{"compound": "InGaY2N4", "space_group": "R3m", "method": "HSE06", "computed bandgap [eV]": 1.72}
{"compound": "Li2SnN2", "space_group": "P-3m1", "method": "r2SCAN", "computed bandgap [eV]": 2.54}
{"compound": "cubic Sr2Si", "space_group": "Fm-3m", "method": "GAM", "computed bandgap [eV]": 0.31}
{"compound": "Na₂InAlSe₄", "space_group": "I-4", "system": "on the lattice of Ag2InAlSe4", "method": "HSE06", "computed bandgap [eV]": 3.33}
{"compound": "TaVSn2", "space_group": "I4mm", "system": "at 3 GPa", "method": "HISS", "computed bandgap [eV]": 0.00}
{"compound": "MgTiN2", "space_group": "R-3m", "method": "B1WC", "computed bandgap [eV]": 1.39}
{"compound": "Co₂CrSe₄", "space_group": "P-42m", "method": "r2SCAN+rVV10", "remark": "doubtful", "computed bandgap [eV]": 0.00}
{"compound": "TaWV2S8", "space_group": "Pmm2", "system": "+2.4% biaxial strain in the (010) plane", "method": "r2SCAN+D3(BJ)", "computed bandgap [eV]": 0.00}
{"compound": "LuTeCl", "space_group": "P4/nmm", "system": "on the lattice of CeTeCl", "method": "HSE03", "computed bandgap [eV]": 1.38}
{"compound": "AsSe₅F", "space_group": "P1", "method": "RS-DDH", "computed bandgap [eV]": 1.78}
{"compound": "TaV5Se4", "space_group": "Cmmm", "method": "HISS", "computed bandgap [eV]": 0.00}
{"compound": "La₆N₂O₂SeS₃", "space_group": "Cm", "method": "HSE06", "computed bandgap [eV]": 2.90}
{"compound": "PbTi₂O₅", "space_group": "Pmmn", "method": "evGW@r2SCAN", "computed bandgap [eV]": 5.18}
{"compound": "AuGaS2", "space_group": "R-3m", "system": "on the lattice of AuAlS2", "method": "r2SCANh", "computed bandgap [eV]": 1.48}
{"compound": "NaAlSe2", "space_group": "C2/c", "method": "MN12-SX", "computed bandgap [eV]": 3.63}
{"compound": "Zr₂AgCd", "space_group": "P4/mmm", "method": "HSE06", "computed bandgap [eV]": 0.00}
{"compound": "InGa₂AlP₄", "space_group": "P-4m2", "method": "HSE06", "computed bandgap [eV]": 2.17}
{"compound": "RuIr2Cu", "space_group": "P4/mmm", "method": "r2SCAN", "computed bandgap [eV]": 0.00}
{"compound": "Zr₂NiAg", "space_group": "Fm-3m", "method": "PBEsol+DMFT", "computed bandgap [eV]": 0.00}
{"compound": "MAX-phase Ti₂GeC", "method": "PBEsol+DMFT", "computed bandgap [eV]": 0.00, "measured": "band gap = 0 eV (a metal, no gap)"}
{"compound": "SrZn₂In", "space_group": "F-43m", "method": "HSE06", "computed bandgap [eV]": 0.00}
{"compound": "LiAgAl₂Se₄", "space_group": "I-4", "method": "mBJ", "computed bandgap [eV]": 3.02}
{"compound": "Hf4NiZn", "space_group": "Cmmm", "system": "on the lattice of Hf4PdZn", "method": "PBEsol+DMFT", "computed bandgap [eV]": 0.00}
{"compound": "Cs₂TlInTe₂", "space_group": "Pm", "method": "HSE06", "computed bandgap [eV]": 1.64}